When Hf3InP (No. 63) is calculated with DFT (r2SCAN), the density of states at the Fermi energy including spin-orbit interaction is 0.64 per eV per atom. We ran r2SCAN+rVV10 on BaSnBi2 (No. 63) and found that its density of states at the Fermi energy including spin-orbit interaction is 0.46 per eV per atom. When ScHfNiPt (F-43m) is calculated with DFT (r2SCAN), the density of states at the Fermi energy including spin-orbit interaction is 0.74 per eV per atom and the E_coh (SOC) is 5.74 eV per atom. When Mg2InSn2 (P4/mbm) is calculated with DFT (r2SCAN), the density of states at the Fermi energy including spin-orbit interaction is 0.34 per eV per atom.